{"formula": "Ti2CrAg", "sg": "P4/mmm", "case": "on the lattice of Zr2CrAg", "xc": "MACE-MPA-0 (machine-learned potential)", "remark": "doubtful: it relaxed to a cell whose proportions differ from the given one's by over 8%", "shear modulus (Hill average) [GPa]": 20.96, "Young's modulus (Hill average) [GPa]": 53.06, "elastic constant C11 [GPa]": 91.43, "elastic constant C12 [GPa]": 5.62, "elastic constant C13 [GPa]": 25.72, "elastic constant C33 [GPa]": 48.75}
{"formula": "MgCdTe2", "sg": "P-4m2", "xc": "r2SCAN", "shear modulus (Hill average) [GPa]": 13.76, "Young's modulus (Hill average) [GPa]": 36.90, "elastic constant C11 [GPa]": 61.31, "elastic constant C12 [GPa]": 22.43, "elastic constant C13 [GPa]": 33.12}
{"formula": "Hf2TiGe2", "sg": "P4/mbm", "xc": "PET-OMat-S (machine-learned potential)", "shear modulus (Hill average) [GPa]": 75.79, "Young's modulus (Hill average) [GPa]": 191.0, "elastic constant C11 [GPa]": 227.0, "elastic constant C12 [GPa]": 68.06, "elastic constant C13 [GPa]": 103.9, "elastic constant C33 [GPa]": 189.5}
{"formula": "Co3GaC", "sg": "Pm-3m", "xc": "r2SCAN", "shear modulus (Hill average) [GPa]": 111.4, "Young's modulus (Hill average) [GPa]": 291.3, "elastic constant C11 [GPa]": 467.0, "elastic constant C12 [GPa]": 144.5, "elastic constant C44 [GPa]": 86.68, "Poisson's ratio (Hill average)": 0.307}
{"formula": "Mo2Cr3Fe", "sg": "R-3m", "xc": "MACE-MPA-0 (machine-learned potential)", "shear modulus (Hill average) [GPa]": 77.92, "Young's modulus (Hill average) [GPa]": 203.0, "elastic constant C11 [GPa]": 284.5, "elastic constant C12 [GPa]": 119.1, "elastic constant C13 [GPa]": 114.4, "elastic constant C33 [GPa]": 278.4}
{"formula": "Li2SrCrO4", "sg": "I-42m", "xc": "HSE06", "shear modulus (Hill average) [GPa]": 42.90, "Young's modulus (Hill average) [GPa]": 110.7, "elastic constant C11 [GPa]": 180.8, "elastic constant C12 [GPa]": 59.46, "elastic constant C13 [GPa]": 56.40, "elastic constant C33 [GPa]": 109.5}
{"formula": "Ta4W5", "sg": "C2/m", "xc": "PET-OMat-S (machine-learned potential)", "shear modulus (Hill average) [GPa]": 85.49, "Young's modulus (Hill average) [GPa]": 229.5, "Poisson's ratio (Hill average)": 0.343, "longitudinal speed of sound in a polycrystal [km/s]": 4.473, "transverse speed of sound in a polycrystal [km/s]": 2.189, "elastic Debye temperature [K]": 284.7}
{"formula": "Ga5ScN6", "sg": "Pmm2", "case": "on the lattice of Ga5AlN6", "xc": "r2SCAN", "shear modulus (Hill average) [GPa]": 84.49, "Young's modulus (Hill average) [GPa]": 226.2, "Poisson's ratio (Hill average)": 0.339, "longitudinal speed of sound in a polycrystal [km/s]": 7.681, "transverse speed of sound in a polycrystal [km/s]": 3.794}
{"formula": "Fe5Ni6Al", "sg": "Immm", "xc": "PET-OMat-S (machine-learned potential)", "shear modulus (Hill average) [GPa]": 81.94, "Young's modulus (Hill average) [GPa]": 209.7, "Poisson's ratio (Hill average)": 0.280, "longitudinal speed of sound in a polycrystal [km/s]": 5.771, "transverse speed of sound in a polycrystal [km/s]": 3.192, "elastic Debye temperature [K]": 471.4}
{"formula": "TaRh", "sg": "R-3m", "xc": "PET-MAD-S 1.6 (machine-learned potential)", "shear modulus (Hill average) [GPa]": 44.04, "Young's modulus (Hill average) [GPa]": 123.7, "energy relative to the Pmma structure [meV/atom]": 189.0, "Poisson's ratio (Hill average)": 0.405, "longitudinal speed of sound in a polycrystal [km/s]": 4.313, "transverse speed of sound in a polycrystal [km/s]": 1.726}
{"formula": "Hf5FeAg4", "sg": "P4/mmm", "xc": "MACE-MPA-0 (machine-learned potential)", "shear modulus (Hill average) [GPa]": 36.83, "Young's modulus (Hill average) [GPa]": 99.70, "elastic constant C11 [GPa]": 165.3, "elastic constant C12 [GPa]": 71.17, "elastic constant C13 [GPa]": 100.2, "elastic constant C33 [GPa]": 148.1}
{"formula": "MgPd6In", "sg": "P4/mmm", "xc": "PET-OMAD-S (machine-learned potential)", "shear modulus (Hill average) [GPa]": 40.37, "Young's modulus (Hill average) [GPa]": 111.2, "elastic constant C11 [GPa]": 172.5, "elastic constant C12 [GPa]": 137.9, "elastic constant C13 [GPa]": 140.9, "elastic constant C33 [GPa]": 170.8}
{"formula": "MoPdNi2Ge2", "sg": "P4mm", "xc": "MACE-MPA-0 (machine-learned potential)", "shear modulus (Hill average) [GPa]": 39.79, "Young's modulus (Hill average) [GPa]": 110.5, "elastic constant C11 [GPa]": 196.7, "elastic constant C12 [GPa]": 186.3, "elastic constant C13 [GPa]": 125.7, "elastic constant C33 [GPa]": 228.6}
{"formula": "PdCoNiSi6", "sg": "Imm2", "xc": "MACE-MPA-0 (machine-learned potential)", "shear modulus (Hill average) [GPa]": 32.15, "Young's modulus (Hill average) [GPa]": 90.25, "Poisson's ratio (Hill average)": 0.404, "longitudinal speed of sound in a polycrystal [km/s]": 6.230, "transverse speed of sound in a polycrystal [km/s]": 2.505, "elastic Debye temperature [K]": 349.4}
{"formula": "TaCrAl6", "sg": "P4/mmm", "xc": "PET-OMat-S (machine-learned potential)", "shear modulus (Hill average) [GPa]": 83.83, "Young's modulus (Hill average) [GPa]": 204.3, "elastic constant C11 [GPa]": 203.5, "elastic constant C12 [GPa]": 95.36, "elastic constant C13 [GPa]": 63.03, "elastic constant C33 [GPa]": 239.7}
{"formula": "AlAg3", "sg": "Pm-3m", "xc": "PET-OMat-S (machine-learned potential)", "shear modulus (Hill average) [GPa]": 19.83, "Young's modulus (Hill average) [GPa]": 55.60, "elastic constant C11 [GPa]": 101.7, "elastic constant C12 [GPa]": 90.50, "elastic constant C44 [GPa]": 42.92, "Poisson's ratio (Hill average)": 0.402}
{"formula": "Ba4Zn3Al", "sg": "Pmm2", "xc": "PET-OMAD-S (machine-learned potential)", "shear modulus (Hill average) [GPa]": 9.61, "Young's modulus (Hill average) [GPa]": 25.13, "Poisson's ratio (Hill average)": 0.308, "longitudinal speed of sound in a polycrystal [km/s]": 2.707, "transverse speed of sound in a polycrystal [km/s]": 1.426, "elastic Debye temperature [K]": 146.6}
{"formula": "FeCoNi6", "sg": "P4/mmm", "xc": "PET-OMat-S (machine-learned potential)", "shear modulus (Hill average) [GPa]": 93.13, "Young's modulus (Hill average) [GPa]": 236.9, "elastic constant C11 [GPa]": 325.7, "elastic constant C12 [GPa]": 59.19, "elastic constant C13 [GPa]": 135.1, "elastic constant C33 [GPa]": 247.4}
{"formula": "Fe7Co5MnNi", "sg": "P4mm", "xc": "PET-OMat-S (machine-learned potential)", "shear modulus (Hill average) [GPa]": 62.89, "Young's modulus (Hill average) [GPa]": 168.7, "elastic constant C11 [GPa]": 213.2, "elastic constant C12 [GPa]": 160.4, "elastic constant C13 [GPa]": 160.3, "elastic constant C33 [GPa]": 202.6}
{"formula": "TaMoRuIr5", "sg": "Pmm2", "xc": "SevenNet-0 (machine-learned potential)", "shear modulus (Hill average) [GPa]": 70.48, "Young's modulus (Hill average) [GPa]": 196.7, "Poisson's ratio (Hill average)": 0.396, "longitudinal speed of sound in a polycrystal [km/s]": 4.685, "transverse speed of sound in a polycrystal [km/s]": 1.948, "elastic Debye temperature [K]": 266.2}
{"formula": "Pb4CdS5", "sg": "Immm", "xc": "PET-OMat-S (machine-learned potential)", "shear modulus (Hill average) [GPa]": 20.02, "Young's modulus (Hill average) [GPa]": 53.48, "Poisson's ratio (Hill average)": 0.336, "longitudinal speed of sound in a polycrystal [km/s]": 3.383, "transverse speed of sound in a polycrystal [km/s]": 1.682, "elastic Debye temperature [K]": 190.0}
{"formula": "BeCd5Te6", "sg": "P3m1", "xc": "PET-OMat-S (machine-learned potential)", "shear modulus (Hill average) [GPa]": 13.28, "Young's modulus (Hill average) [GPa]": 35.55, "elastic constant C11 [GPa]": 52.31, "elastic constant C12 [GPa]": 29.93, "elastic constant C13 [GPa]": 24.05, "elastic constant C33 [GPa]": 70.30}
{"formula": "W2Co3NiSi6", "sg": "R3m", "xc": "MACE-MPA-0 (machine-learned potential)", "shear modulus (Hill average) [GPa]": 62.12, "Young's modulus (Hill average) [GPa]": 167.4, "elastic constant C11 [GPa]": 239.3, "elastic constant C12 [GPa]": 145.4, "elastic constant C13 [GPa]": 139.3, "elastic constant C33 [GPa]": 341.5}
{"formula": "Hf3V4N7", "sg": "C2/m", "xc": "MACE-MPA-0 (machine-learned potential)", "shear modulus (Hill average) [GPa]": 86.99, "Young's modulus (Hill average) [GPa]": 229.9, "Poisson's ratio (Hill average)": 0.321, "longitudinal speed of sound in a polycrystal [km/s]": 5.846, "transverse speed of sound in a polycrystal [km/s]": 3.000, "elastic Debye temperature [K]": 460.1}
{"formula": "NiTl2F6", "sg": "P-3m1", "case": "on the lattice of PdTl2F6", "xc": "r2SCAN", "shear modulus (Hill average) [GPa]": 6.18, "Young's modulus (Hill average) [GPa]": 16.70, "elastic constant C11 [GPa]": 36.20, "elastic constant C12 [GPa]": 20.63, "elastic constant C13 [GPa]": 7.44}
{"formula": "SnSi5", "sg": "R32", "case": "on the lattice of GeSi5", "xc": "PBEsol", "shear modulus (Hill average) [GPa]": 50.97, "Young's modulus (Hill average) [GPa]": 131.5, "elastic constant C11 [GPa]": 181.7, "elastic constant C12 [GPa]": 69.77, "elastic constant C13 [GPa]": 54.25, "elastic constant C33 [GPa]": 222.5}
{"formula": "Sc5Al3", "sg": "I4/mcm", "xc": "PET-OMat-S (machine-learned potential)", "shear modulus (Hill average) [GPa]": 32.07, "Young's modulus (Hill average) [GPa]": 82.69, "elastic constant C11 [GPa]": 134.8, "elastic constant C12 [GPa]": 47.01, "elastic constant C13 [GPa]": 33.00, "elastic constant C33 [GPa]": 101.8}
{"formula": "LaCr12", "sg": "I4/mmm", "xc": "PET-OMat-S (machine-learned potential)", "shear modulus (Hill average) [GPa]": 40.09, "Young's modulus (Hill average) [GPa]": 111.0, "elastic constant C11 [GPa]": 213.2, "elastic constant C12 [GPa]": 146.5, "elastic constant C13 [GPa]": 122.6, "elastic constant C33 [GPa]": 227.0}
{"formula": "MgTaAg6", "sg": "P4/mmm", "xc": "SevenNet-0 (machine-learned potential)", "shear modulus (Hill average) [GPa]": 22.10, "Young's modulus (Hill average) [GPa]": 61.45, "elastic constant C11 [GPa]": 118.5, "elastic constant C12 [GPa]": 83.32, "elastic constant C13 [GPa]": 82.81, "elastic constant C33 [GPa]": 106.8}
{"formula": "HgZn3STe3", "sg": "R3m", "xc": "PET-MAD-S 1.6 (machine-learned potential)", "shear modulus (Hill average) [GPa]": 20.35, "Young's modulus (Hill average) [GPa]": 53.49, "elastic constant C11 [GPa]": 75.23, "elastic constant C12 [GPa]": 30.97, "elastic constant C13 [GPa]": 32.16, "elastic constant C33 [GPa]": 93.13}
{"formula": "Pt3SiGe4", "sg": "Pm", "xc": "PET-OMat-S (machine-learned potential)", "shear modulus (Hill average) [GPa]": 30.89, "Young's modulus (Hill average) [GPa]": 84.60, "Poisson's ratio (Hill average)": 0.369, "longitudinal speed of sound in a polycrystal [km/s]": 3.814, "transverse speed of sound in a polycrystal [km/s]": 1.735, "elastic Debye temperature [K]": 221.0}
{"formula": "Mg5MnS6", "sg": "C2/m", "xc": "PET-OMat-S (machine-learned potential)", "shear modulus (Hill average) [GPa]": 49.03, "Young's modulus (Hill average) [GPa]": 118.5, "Poisson's ratio (Hill average)": 0.208, "longitudinal speed of sound in a polycrystal [km/s]": 6.810, "transverse speed of sound in a polycrystal [km/s]": 4.134, "elastic Debye temperature [K]": 520.9}